Simulation summary

crystal  system  functional  remark  surface stress fxx (x along the 6.08 Å cell edge, tensile > 0) [N/m]  surface stress component perpendicular to the 6.08 Å axis (positive in tension) [N/m]  absolute in-plane shear surface stress parallel to the 6.08 Å cell edge [N/m]
freestanding Ga2O3 membrane with (001) faces and 6 cation layers, taken from the β polymorph (C2/m)  indexed on a 12.2 × 3.0 × 5.8 Å cell, 2×1 cell, with 2 × (O replaced by 2 F) on each face per 37 Å² cell  r²SCAN+rVV10  not checked against measurements  -0.32  0.44  0.00